compound & case & method & remark & result \\
\hline
interfacial Hf in the Rh(111)/Ti-TiN(111) coincidence interface (Ti-terminated TiN) & A = 1.00 nm² per solute, coincidence lattice of 16:13 surface meshes, azimuthal rotation 13.9°, TiN strained by -0.4% and -0.4% & PBEsol & not checked against measurements; an idealized interface, with no sites tried inside the TiN & segregation energy from a substitutional site in bulk Rh (negative if bound) (most stable site) -0.01 eV \\
Ni solute atom at the Σ3 (112) symmetric tilt grain boundary about [1-10] in fcc Rh & solute on the Rh site 0.5 Å away from the interface plane, boundary area of 0.71 nm² per solute atom & r²SCAN & this method missed its lab check & segregation energy from a substitutional site in bulk Rh (negative if bound) -0.02 eV \\